With r2SCAN, we obtain for Sc5Pd2Au (space group I4/mcm) a unit-cell parameter a of 7.248 angstrom and a c of 12.31 angstrom.
Calculations on a Ga dopant on a Bi site (Ga_{Bi}) (site 2 of 2) in Bi₃Se₄ (space group R3̄m) (1 of 12 replaced) with r²SCAN+D3(BJ) yield a unit-cell parameter a of 4.232 angstrom, a c of 39.04 angstrom, an average nearest-neighbor distance at the 6-coordinate dopant site of 3.014 angstrom and a volume change per atom of -0.885 %.
Calculations on a Mo dopant on a W site (Mo_{W}) (next to 1 C and 5 N) in NbW₃CN₃ (space group Cm) (1 of 9 replaced) with r2SCAN yield a unit-cell parameter a of 5.694 angstrom, a unit-cell edge length b of 5.801 angstrom, a c of 5.773 angstrom, an average nearest-neighbor distance at the 6-coordinate dopant site of 2.222 angstrom and a volume change per atom of -0.043 %.
Calculations on a Ti dopant on a vanadium site (Ti_{V}) in VNi₂Si₃ (space group P4̄m2) (1 of 4 replaced) with r2SCAN yield a unit-cell parameter a of 3.805 angstrom, a c of 5.524 angstrom, an average nearest-neighbor distance at the 4-coordinate dopant site of 2.385 angstrom and a volume change per atom of 0.916 %.
Calculations on In₂GaAl₃N₆ (space group Pm) with r2SCAN yield a unit-cell parameter a of 4.598 angstrom, a unit-cell edge length b of 3.235 angstrom, a c of 9.782 angstrom and a cell angle beta (conventional cell) of 90.02 deg.
Calculations on Au₃Cu₄ (space group Fmmm) with r2SCAN yield a unit-cell parameter a of 4.294 angstrom, a unit-cell edge length b of 4.292 angstrom, a c of 21.42 angstrom, a calculated density of 14.22 g/cm³, an average distance from each atom to its closest neighbor of 2.556 angstrom and a mean bond length at the Cu site for 10-fold coordination of 2.640 angstrom.
Calculations on MnZnFe4O8 (space group F-43m) with r2SCAN yield a unit-cell parameter a of 8.506 angstrom.
With PBEsol, we obtain for Al3PAsSb (space group P3m1) (under +2.4% of biaxial strain in the (0001) plane (on the ordered crystal's own axes)) a unit-cell parameter a of 4.175 angstrom and a c of 9.897 angstrom.